Simulation summary

Pb₂CdSn₃S₆ [P1̄] was studied in DFT-HSE06, where its calculated widest gap near the Fermi level equals 0.715 eV and its calculated gap between filled and empty levels equals 0.715 eV.
Within RS-DDH, Hg substituting for Tl in Tl2AlF5 [Cmcm] (1 in 8) (remark: doubtful) is found to have a calculated widest gap near the Fermi level of 3.411 eV.
The (100) surface of Cu7Al3 [C2/m] (6.4 Å film) was studied in DFT (LDA) (remark: doubtful), where its density of states within about 0.2 eV of the Fermi level equals 0.430 states/eV per atom.
Fe substituting for Rh in RhCu2 [P-3m1] (1 in 9) was studied in rev-vdW-DF2, where its density of states within about 0.4 eV of the Fermi level equals 0.738 states/eV per atom and its largest spin moment on one atom equals 2.669 μB.